DFT results

Fe$_{6}$Cr$_{2}$MoMn$_{3}$ in No. 71
functional: DFT-PBEsol
ΔE$_{mix}$ vs. Fm-3m Fe$_{2}$CrMn and Fm-3m Fe$_{2}$MoMn: 8.271 meV atom⁻¹
Poisson's ratio (Voigt–Reuss–Hill average): 0.330
longitudinal wave speed c$_{L}$ in a polycrystal: 6.570 km/s
S-wave velocity of the polycrystalline material: 3.307 km/s
Debye temperature from elastic constants: 493.5 K